| formula | functional | remark | formation energy relative to CH4(g), NH3(g) and H2(g) [eV] |
|---|---|---|---|
| CNH_ads on ruthenium (0001) | RPBE//rev-vdW-DF2 | the same calculation in rev-vdW-DF2 missed its lab check | 1.98 |